1. ScRhV2O8 (#12), nitrogen on the oxygen site: r²SCAN room-temperature width of the acceptor's emission band 0.50 eV, defect's Huang-Rhys factor 4.6
2. Th21As4O36 (#174), yttrium on the thorium site: r²SCAN room-temperature width of the acceptor's emission band 0.51 eV, defect's Huang-Rhys factor 32.9
3. CsNiCl3-type CsCdBr3, selenium on the bromine site: r2SCAN+rVV10 room-temperature width of the acceptor's emission band 0.50 eV, defect's Huang-Rhys factor 61.4
4. AlSi34BC34N2 (#156), scandium on the silicon site: r²SCAN room-temperature width of the acceptor's emission band 0.42 eV, defect's Huang-Rhys factor 4.3
5. BiAuW2O8 (#15), niobium on the tungsten site: r²SCAN room-temperature width of the acceptor's emission band 0.58 eV
6. Sr2ZnN2 (#139), carbon on the nitrogen site: r2SCAN+rVV10 room-temperature width of the acceptor's emission band 0.36 eV, defect's Huang-Rhys factor 7.1
7. ordered Rb0.375K0.625NbN2 (#2), zirconium on the niobium site: r²SCAN room-temperature width of the acceptor's emission band 0.36 eV
8. PbInI3 (#63), tellurium on the iodine site: r²SCAN room-temperature width of the acceptor's emission band 0.48 eV, defect's Huang-Rhys factor 74.9